Computed values

Si(111), with one CH3 on each top Si atom, recoil ejection of Si(CH3) from the surface, 8.971 eV center-of-mass recoil of Si(CH3) along the outward normal, with its Si atom 2.30 Å below the highest atom and 3 Si-Si bonds to the substrate, cell area 1.15 nm², T = 0 K, one trajectory
functional: r²SCAN molecular dynamics
largest displacement in the slab (as the Si(CH3) comes clear): 0.28 Å

(100)-oriented Si0.5Ge0.5 (2×1 surface reconstruction, termination of 1 H/dimer atom), recoil ejection of SiH from the surface, kick 25° from the outward normal at a random open azimuth to the group SiH as a whole, which has 3 Si-Ge bonds to the surface and whose Si lies 1.47 Å below the highest atom, 1.22 nm² cell at 0 K, one trajectory after a recoil of 8.095 eV
functional: r²SCAN molecular dynamics
largest displacement in the slab (as the SiH comes clear): 1.22 Å